{"compound": "La₃PtCu₃", "space_group": "No. 44", "method": "r2SCAN", "density of states at the Fermi level [per eV per atom]": 0.83}
{"compound": "LaRu2", "space_group": "P63/mmc", "method": "r2SCAN", "incompressibility [GPa]": 149}